(cyclopentadienyl)tris(dimethylamido)hafnium adsorbed on a full inhibitor layer of butyltrihydroxysilane (bound by Si(nBu)(OH)3 → SiC4H11O3* + ½ H2; 5.4 per nm²) on bare Cu(111) (1.48 nm² cell) was studied in r2SCAN+rVV10 (remark: the reference layer relaxed to a lower form), where its shortest distance from the molecule's Hf to an inhibitor's H equals 3.19 Å, its height of the precursor's Hf above the undisturbed layer's top heavy atom equals 3.7 Å and its net Bader charge of the adsorbed molecule equals 0.01 e.